Calculated properties

| compound | space group | case | functional | result |
|---|---|---|---|---|
| CN6O | Pnma | at 8 GPa | r2SCAN+D3(BJ) | d$_{max}$ from N to its first coordination shell 1.386 Å; volumetric change -23.81 % |
| BeAl$_2$TeSe$_3$ | P1, No. 1 | - | PBEsol | electron effective mass m* 0.34 m_e |